DFT results

Task: estimate the r2SCAN result for hexagonal Ce₃CuGeS₇ [P6₃, no. 173].
Answer: spin splitting between the valence band edges 1.02 eV and fully spin-polarised energy range at the bottom of the conduction band 0.30 eV

Q: What does r2SCAN+U give for triclinic BaO₈V₃ [P1̄, no. 2]?
A: The spin splitting between the valence band edges is 1.28 eV and the fully spin-polarised energy range at the bottom of the conduction band is 0.51 eV.

Task: estimate the r2SCAN+U result for monoclinic FMn₆O₁₁ [Cm, no. 8].
Answer: spin splitting between the valence band edges 0.79 eV and fully spin-polarised energy range at the bottom of the conduction band 0.14 eV

Task: estimate the r2SCAN+rVV10 result for triclinic C₁₂H₁₂N₈NiO [P1̄, no. 2].
Answer: spin splitting between the valence band edges 0.01 eV and fully spin-polarised energy range at the bottom of the conduction band 0.32 eV

Q: What does r2SCAN+U give for trigonal Cl₆CsKU [P3̄1c, no. 163]?
A: The spin splitting between the valence band edges is 1.57 eV and the fully spin-polarised energy range at the bottom of the conduction band is 0.90 eV.

Task: estimate the r2SCAN result for monoclinic FO₃SeYb [P2₁/c, no. 14].
Answer: spin splitting between the valence band edges 0.12 eV and fully spin-polarised energy range at the bottom of the conduction band 4.17 eV

Q: What does r2SCAN+U give for monoclinic CuGd₂O₁₂Se₄ [P2₁/c, no. 14]?
A: The spin splitting between the valence band edges is 0.09 eV and the fully spin-polarised energy range at the bottom of the conduction band is 1.76 eV.

Q: What does r2SCAN+U give for spodiosite-type Ca₂ClCrO₄?
A: The spin splitting between the valence band edges is 1.71 eV and the fully spin-polarised energy range at the bottom of the conduction band is 0.88 eV.